First-principles data

We ran r2SCAN meta-GGA on the (101) facet of MgB12C2 (Imma, no. 74) (terminated by MgC2 over 4 B) and found that its surface energy per unit area is 2.60 J/m².

When the Si_P defect in BaP3 (C2/m, no. 12) (crystallographic site 4i, (x, y, z) = (0.41, 0, 0.02)) is calculated with r2SCAN+rVV10 with HSE06 band edges, the number of unpaired electrons in the +1 charge state is 0.00, the number of unpaired electrons in the 0 charge state is 1 and the number of unpaired electrons in the -1 charge state is 0.00.

We ran HSE06 hybrid DFT on the (Fe_Ga–Be_Ga) defect complex in wurtzite GaN and found that its association energy (isolated defects minus complex) for E_F at the VBM is 0.25 eV, its association energy (isolated defects minus complex) for E_F at midgap is 0.01 eV, its association energy (isolated defects minus complex) for E_F at the CBM is -0.41 eV and its association energy (isolated defects minus complex) for neutral defects is 0.23 eV.

When the Ni_Cu defect in LaBiCu2O2Se2 (P4mm, no. 99) (at the chemical potential limit most favorable to the defect) is calculated with r2SCAN with HSE06 band edges, the formation energy for E_F in the middle of the band gap is 0.43 eV.

We ran r2SCAN with HSE06 band edges on the O_i defect in Rb2WO4 (C2/m, no. 12) and found that its luminescence band width at 300 K for capture of a hole by the defect with charge -1 is 0.84 eV.

We ran r2SCAN meta-GGA on the (0001) facet of CaYPd4In2 (P-6m2, no. 187) (terminated by Ca over Pd and, on the other side, terminated by Pd over In) and found that its averaged surface energy E_surf is 0.89 J/m² and its mean tensile surface stress averaged over in-plane directions is 0.5 N/m.

We ran r2SCAN with HSE06 band edges on the Ag_Hg defect in AgHg2AlS4 (I-42m, no. 121) and found that its number of unpaired electrons in the +2 charge state is 1, its number of unpaired electrons in the +1 charge state is 0.00 and its number of unpaired electrons in the -1 charge state is 0.00.

We ran r2SCAN with HSE06 band edges on the Cr_Mg defect in majindeite (Mg2Mo3O8) (growth environment in which the defect forms most readily, lattice site 2b (1/3, 2/3, 0)) (remark: further charges may be stable) and found that its E_f(q = -2, E_F = E_VBM) is 6.21 eV.

When the Co_Cu defect in La3CuO2S3 (Pnma, no. 62) (at the chemical potential limit most favorable to the defect) is calculated with r2SCAN with HSE06 band edges (remark: further charges may be stable), the E_f(q = +1, E_F = E_VBM) is -0.62 eV, the E_f(q = 0, E_F = E_VBM) is 0.43 eV, the E_f(q = -1, E_F = E_VBM) is 2.35 eV and the E_f(q = -2, E_F = E_VBM) is 4.87 eV.

We ran r2SCAN meta-GGA on the (11-21) surface of PrPdPb (P-62m) (ending in 2 Pd over 2 Pr and, on the other side, ending in PdPb over Pr) and found that its averaged surface energy E_surf is 0.89 J/m² and its mean tensile surface stress averaged over in-plane directions is 1.3 N/m.

When the Fe_Sr defect in monoclinic Sr2SiO4 (Wyckoff 4e, x = 0.31, y = 0.16, z = 0.08) is calculated with HSE06 hybrid DFT, the (2+/+) double donor level above the valence band is 0.34 eV, the (2+/+) double donor level below the conduction band is 6.00 eV, the (+/0) donor level above the valence band is 1.75 eV, the donor ionization energy (+/0) is 4.59 eV, the acceptor ionization energy (0/−) is 4.45 eV and the (0/−) acceptor level below the conduction band is 1.89 eV.

When the Ga_Se defect in CaGa2Se4 (Fddd, no. 70) (32h position, fractional coordinates 0.0, 0.09, 0.25) is calculated with DD-RSH-CAM (remark: further charges may be stable), the (−/2−) double acceptor level above the valence band is 2.71 eV, the (−/2−) double acceptor level below the conduction band is 0.82 eV, the (2−/3−) triple acceptor level above the valence band is 3.50 eV and the (2−/3−) triple acceptor level below the conduction band is 0.03 eV.

When the (Y_La–N_O) defect complex in hexagonal La2O3 is calculated with HSE06 hybrid DFT (remark: the host may rearrange around N_O–Y_La(+2)), the net spin moment at charge +2 is 1 Bohr magnetons.

We ran HSE06 hybrid DFT on Cl hopping between interstitial positions in zincblende ZnSe (1- charge state) and found that its E_m (3D) is 0.86 eV.

When the Zr_Lu defect in SrLuCuS3 (Cmcm, no. 63) is calculated with r2SCAN with HSE06 band edges (remark: further charges may be stable), the (+/0) donor level above the valence band is 1.64 eV and the donor ionization energy (+/0) is 0.63 eV.

When the (110) surface of ZnMn2S4 (Fd-3m) (ending in half a plane of S over Mn and, on the other side, ending in half a plane of S over ZnMnS2) is calculated with r2SCAN meta-GGA, the averaged surface energy E_surf is 0.74 J/m² and the mean tensile surface stress averaged over in-plane directions is -0.1 N/m.

We ran r2SCAN with HSE06 band edges on the Zn_i defect in ZnP2S6 (C2/c, no. 15) (remark: further charges may be stable) and found that its zero-phonon line (ZPL) for electron capture at q = +1 is 1.63 eV, its E_rel (e⁻ capture at q = +1) is 0.69 eV, its mean phonon energy ħω for electron capture at q = +1 is 35 meV, its HR factor S, lower limit (e⁻ capture, charge state +1) is 19.6, its classical energy barrier to non-radiative electron capture by the defect in charge state +1 is 0.33 eV and its luminescence peak if a centre of charge +1 captures an electron radiatively is 0.94 eV.

We ran r2SCAN+U on the V_Fe× defect in Ca3Fe2O7 (Cmc2_1, no. 36) (Fe-rich) and found that its formation enthalpy is 6.41 eV.

When the V_H defect in LiMg4Os2H13 (P6_3/mmc, no. 194) (crystallographic site 2b, atomic coordinates (0, 0, 0.25)) is calculated with HSE06 hybrid DFT (remark: further charges may be stable), the (+/0) donor level above the valence band is 3.15 eV, the donor ionization energy (+/0) is 1.44 eV, the acceptor ionization energy (0/−) is 3.35 eV and the (0/−) acceptor level below the conduction band is 1.24 eV.

When the (101) facet of RbMnF4·H2O (C2/c, no. 15) (terminated by H (out of FH) over Rb, F (out of FH) and O, from the bulk band edges) is calculated with HSE06 hybrid DFT, the IP is 6.45 eV.

When N vacancy in C7H6Cl2N4 (P21/c) (site 4e at 0.23 0.74 0.64) is calculated with r2SCAN+rVV10 with HSE06 band edges, the zero-phonon line energy E_ZPL for capture of a hole by the defect with charge -1 is 3.09 eV, the reorganisation energy λ for hole capture by a centre of charge -1 is 0.23 eV, the average phonon energy ⟨ħω⟩ for hole trapping at a defect of charge -1 is 107 meV, the classical barrier height E_b for nonradiative h⁺ capture at q = -1 is 8.87 eV, the E_em (radiative h⁺ capture, initial charge -1) is 2.86 eV and the luminescence band width at 300 K for capture of a hole by the defect with charge -1 is 0.38 eV.

We ran r2SCAN+rVV10 on the (310) facet of Mg2CdTeSe2 (Cmc2_1, no. 36) (terminated by MgCdTeSe over MgSe, from the bulk band edges) and found that its IP is 6.27 eV.

We ran r2SCAN meta-GGA on the (110) facet of ZrFe4P2 (P4_2/mnm, no. 136) (terminated by 2 Fe over Fe2P) and found that its electron work function is 3.79 eV.

We ran r2SCAN meta-GGA on the (100) facet of LiPrGe2 (Pnma, no. 62) (terminated by Li over Pr) and found that its surface energy per unit area is 1.08 J/m².